First-principles data

We ran binary-encounter-Bethe (BEB) theory on G0W0 levels//ωB97X-D3(BJ) on gaseous RhF2 (name: rhodium difluoride) (remark: not checked against measurements) and found that its total electron-impact ionization cross section at 100 eV is 7.81 Å², its total electron-impact ionization cross section at 200 eV is 6.95 Å², its total electron-impact ionization cross section at 500 eV is 4.50 Å² and its total electron-impact ionization cross section at 1000 eV is 2.85 Å². We ran binary-encounter-Bethe (BEB) theory on G0W0 levels//ωB97X-D3(BJ) on gaseous ScCl3(SMe2) (name: trichloro(dimethyl sulfide)scandium) (remark: not checked against measurements) and found that its total electron-impact ionization cross section at 100 eV is 22.6 Å², its total electron-impact ionization cross section at 200 eV is 17.5 Å², its total electron-impact ionization cross section at 500 eV is 10.0 Å² and its total electron-impact ionization cross section at 1000 eV is 6.02 Å². We ran binary-encounter-Bethe (BEB) theory on G0W0 levels//ωB97X-D3(BJ) on gaseous GaH2(OtBu) (name: (tert-butoxo)dihydridogallium) (remark: not checked against measurements) and found that its total electron-impact ionization cross section at 100 eV is 16.8 Å², its total electron-impact ionization cross section at 200 eV is 13.7 Å², its total electron-impact ionization cross section at 500 eV is 8.30 Å² and its total electron-impact ionization cross section at 1000 eV is 5.15 Å². We ran binary-encounter-Bethe (BEB) theory on G0W0 levels//ωB97X-D3(BJ) on gaseous SiF3(acac) (name: (acetylacetonato)trifluorosilane) (remark: not checked against measurements) and found that its total electron-impact ionization cross section at 100 eV is 19.9 Å², its total electron-impact ionization cross section at 200 eV is 17.0 Å², its total electron-impact ionization cross section at 500 eV is 10.6 Å² and its total electron-impact ionization cross section at 1000 eV is 6.61 Å².